Simulation summary

HSE06 predicts that ZnSn2O5 in No. 31 has a volume per atom of 12 Å3/atom.
r2SCAN with the coupling to phonons gives V4SiC2 in No. 63 an electronic heat capacity coefficient γel (r2SCAN functional) of 12.07 mJ/(mol K²).
r²SCAN gives Sc2ZnB6 in No. 55 a bulk modulus of 190 GPa.
r²SCAN predicts that the (111) surface of CaNi2O4 in No. 62 has a specific surface energy of 1.3 J/m^2.
r²SCAN gives AgBiHfTiO6 in No. 146 a density ρ of 8.33 g/cm3, a signed distance to the hull of all other phases (positive above) of 72 meV per atom and an energy of cohesion of 5.75 eV/atom.
LDA, of the electrons alone, at long wavelengths gives Ba2ScPaO6 in No. 12 a refractive index of 2.177 and a birefringence of 0.024.
HSE06 gives Mg11CdO12 in P-3m1 a theoretical band-gap energy of 4.2 eV.
r²SCAN gives the (101) surface of Li2Ti3Pd2AuIn3 in No. 119 (remark: may be polar) a specific surface energy of 1.6 J/m^2.
r²SCAN predicts that beta-MgPd3 has a charge-current spin polarization Pj (majority spin positive) of 0.00 %, a lowest plasma frequency ωp along any direction of 5.98 eV, an intraband plasma frequency maximised over crystal directions of 5.98 eV, a product of bulk resistivity and electron mean free path of 8.3 10⁻¹⁶ Ω m², a resistivity–mean free path product along the most favorable axis of 8.3 10⁻¹⁶ Ω m² and a ρλ along the worst axis of 8.3 10⁻¹⁶ Ω m².
DD-RSH-CAM with spin-orbit coupling predicts that CuBe2AlTe4 in No. 82 has a theoretical difference between the lowest direct and fundamental band gaps (E_dir − Eg) in DD-RSH-CAM of 0.02 eV.
r2SCAN+rVV10 with independent particles and HSE06's gap gives MgTeBr in No. 10 a variation of the optical absorption onset with polarisation of 0.17 eV, a high-frequency dielectric constant ε∞ in the independent-particle approximation of 5.35, a photovoltaic efficiency limit for an absorber thickness of 500 nm of 7.8 % and a linear absorption coefficient at a wavelength of 589 nm of 0.38 per μm.
r²SCAN predicts that Cu2InSeS2 in Cc has a volume per atom of 21 Å3/atom.
r2SCAN+U predicts that Zr11VO24 in P1 (remark: the magnetic order is undecided) has a magnetic moment per atom of 0.0 μB/atom.
Boltzmann equation in PET-MAD, on a structure that the potential relaxed and DFT didn't gives PbLaY3Ge3O13 in No. 147 (temperature: 300) an average κL at 300 K (MLIP, BTE) of 1.13 W m-1 K-1, a lattice thermal conductivity (LTC) along the highest-LTC direction, MLFF-based BTE, 300 K of 1.52 W m-1 K-1, a lattice thermal conductivity along the least conductive direction at 300 K (BTE, machine-learned potential) of 0.94 W m-1 K-1, a max-to-min anisotropy ratio of the phonon thermal conductivity at 300 K from BTE calculations with a machine-learned force field of 1.61, a Tr(κL)/3 of the isotope-pure crystal at 300 K from the phonon Boltzmann equation with an ML interatomic potential of 1.13 W m-1 K-1 and an average phonon broadening relative to mode frequency at 300 K from the BTE with a machine-learning force field of 4.08 %.
r²SCAN gives HfZr7O12S4 in P2221 an elastic shear modulus of 91 GPa and a Young's modulus of 235 GPa.
HSE06 gives ordered ZnAs0.5P0.5 in No. 29 a magnetic moment per atom of 0.0 μB/atom.
r²SCAN gives TaBS in No. 164 a formation energy of -1.0 eV/atom.
r²SCAN gives NaLiYScSeS3 in No. 160 a magnetic moment per atom of 0.0 μB/atom.
a learned potential, on a structure that the potential relaxed and DFT didn't predicts that NaBi3S5 in No. 12 has a MLIP-relaxed volume (no DFT relaxation) of 25.80 Å3/atom, a formation energy from a machine-learning potential on its own relaxed structure without DFT relaxation of -0.481 eV/atom and a ML-potential decomposition energy (negative if stable, structure relaxed by the potential and not by DFT) of 36 meV per atom.
r²SCAN gives Ga2WN4 in No. 148 a formation energy of -0.5 eV/atom.
r2SCAN, harmonic gives Na4Pd2O in No. 129 a lowest Γ-point optical phonon frequency (r2SCAN, negative if imaginary) of 44 cm⁻¹, a r2SCAN frequency of the highest-lying Γ phonon before the LO-TO correction of 373 cm⁻¹, a lowest phonon frequency at cell-doubling wave vectors from r2SCAN (negative values denote imaginary modes) of 21 cm⁻¹, a r²SCAN minimum phonon frequency (negative if imaginary, otherwise set to 0) of 0 cm⁻¹, a highest r2SCAN phonon frequency of 373 cm⁻¹ and a mean vibrational frequency from the r²SCAN functional of 176 cm⁻¹.
r²SCAN predicts that the (110) surface of Cs2KGaOS2 in No. 14 has an IP of 3.8 eV.
r²SCAN predicts that MgAl2Si3O10 in No. 2 has a density ρ of 3.61 g/cm3, a signed distance to the hull of all other phases (positive above) of 56 meV per atom and an energy of cohesion of 6.28 eV/atom.
Boltzmann equation in PET-MAD, on a structure that the potential relaxed and DFT didn't gives Ga2OF4 in No. 2 (temperature: 300) an average κL at 300 K (MLIP, BTE) of 3.88 W m-1 K-1, a lattice thermal conductivity (LTC) along the highest-LTC direction, MLFF-based BTE, 300 K of 5.92 W m-1 K-1, a lattice thermal conductivity along the least conductive direction at 300 K (BTE, machine-learned potential) of 2.76 W m-1 K-1, a max-to-min anisotropy ratio of the phonon thermal conductivity at 300 K from BTE calculations with a machine-learned force field of 2.15, a Tr(κL)/3 of the isotope-pure crystal at 300 K from the phonon Boltzmann equation with an ML interatomic potential of 3.89 W m-1 K-1 and an average phonon broadening relative to mode frequency at 300 K from the BTE with a machine-learning force field of 3.20 %.
Boltzmann equation in PET-OMat, on a structure that the potential relaxed and DFT didn't gives ZnMn2WN4 in No. 82 (temperature: 300) an average phonon broadening relative to mode frequency at 300 K from the BTE with a machine-learning force field of 1.15 %, an off-diagonal fraction κOD/κL at 300 K (phonon Boltzmann transport, MLFF) of 1.11 %, a four-phonon scattering rate normalized to the total rate for heat-carrying phonons at 300 K (BTE with MLP force constants) of 18.6 % and a cutoff MFP giving half of the total lattice thermal conductivity at 300 K by the BTE with a machine-learned force field of 67.9 nm.
GGA-PBEsol gives Ga2Al2Hf3Sn2O16 in No. 12 a magnetic moment per atom of 0.0 μB/atom.
r²SCAN gives Zr4Mo3Re3Tc2 in No. 38 a magnetic moment per atom of 0.0 μB/atom.
r²SCAN predicts that Na2CaTa2Nb2O8 in No. 38 (carriers: electrons, per-atom: 0.05) has a r2SCAN superconducting transition temperature at a doping of 0.05 electrons per atom of 10.9 K, a r2SCAN superconducting transition temperature from anisotropic theory with 0.05 added electrons per atom of 11.5 K, a r2SCAN λep at 0.05 e⁻/atom doping of 0.92 and a logarithmic average phonon frequency ω_log at a doping of 0.05 electrons per atom in r2SCAN of 15.9 meV.
r²SCAN predicts that Ti11Ge4Si in No. 97 has a volume per atom of 16 Å3/atom.
r²SCAN predicts that KMoS in P63/m has a density ρ of 2.60 g/cm3, a signed distance to the hull of all other phases (positive above) of 214 meV per atom, an energy of cohesion of 3.88 eV/atom and a DOS at the Fermi level of 0.37 per eV per atom.
r²SCAN gives Hf3NiGe3 in C2/m a r2SCAN plasma frequency of 2.44 eV, an electrical resistivity of a square nanowire 8 nm wide at 300 K (r2SCAN) of 92.9 μΩ cm, a phonon-limited resistivity at 77 K from the Ziman formula (r2SCAN) of 13.01 μΩ cm, a Drude scattering time τ at 300 K of 10.8 fs, a phonon-limited (1/ρ)(dρ/dT) at T = 300 K from r2SCAN of 0.357 % per K and a ρ_max/ρ_min over crystal directions in r2SCAN of 1.53.
r2SCAN's bands fitted to HSE06's (with spin-orbit coupling) predicts that Tl4PbTe3 in No. 140 (temperature: 600, bands: hse06, doping: 21) has a band gap (+) or band overlap (−) of the band structure used, in HSE06 with SOC of 0.10 eV.